Simulation summary

With rev-vdW-DF2//r2SCAN+rVV10, we obtain for the reaction SiH3Cl(g) → SiH2Cl* + H* (dissociative adsorption) at the two atoms of one dimer (bare Si and bare Si) on clean Si(001)-2×1 (2.36 nm² cell) (remark: r2SCAN+rVV10 missed its lab check on barriers) an activation barrier (from the adsorbed state) of 0.16 eV, a transition-state energy (relative to the separated reactants) of -0.27 eV and a reverse barrier of 1.87 eV.

Calculations on the reaction SiH2Cl2(g) → SiHCl2* + H* (dissociative adsorption; SiHCl2 goes to the P atom and H to the Si atom) at the two atoms of one dimer (bare Si and bare P) on clean Si(001)-2×1 (2.36 nm² cell) with r2SCAN+rVV10 (remark: this method missed its lab check on barriers; a lower path may exist) yield an activation barrier (from the adsorbed state) of 0.57 eV, a transition-state energy (relative to the separated reactants) of 0.11 eV, a reverse barrier of 1.65 eV and an overall barrier (largest rise from any state to a later one) of 0.57 eV.

Calculations on the reaction Ru(C5H5)(CO)2* + H2 → RuH(C5H5)(CO)2* + H* (with that H on an atom that held the fragment, and then RuC7H6O2 leaves to the gas) on amorphous SiO2 with 4.1 OH per nm², carrying the product of O-H* + RuCpEt(CO)2 → O-Ru(C5H5)(CO)2* + C2H6 (1.45 nm² cell) with rev-vdW-DF2//r2SCAN+rVV10 (remark: not checked against measurements; one patch of a glass that a learned potential made; the precursor's own reaction is doubtful; the slab has a lower form) yield an activation barrier (from the adsorbed state) of 1.13 eV, a transition-state energy (relative to the separated reactants) of 1.04 eV, a reaction energy (from the separated reactants to the adsorbed products) of -0.54 eV, a reaction energy (from the separated reactants to the separated products) of 0.29 eV and a desorption energy of the gaseous product of 0.83 eV.

Calculations on the etch step CH3F(g) → CH3 (on 1 O) + F (on 1 Hf) (CH3F breaking its C-F bond) on clean ($\bar{1}$11) facet of m-HfO$_2$ (1.31 nm² cell) with RPBE//r2SCAN+rVV10 (remark: not checked against measurements) yield an activation barrier (from the adsorbed state) of 1.61 eV, a transition-state energy (relative to the separated reactants) of 1.48 eV and a reverse barrier of 2.77 eV.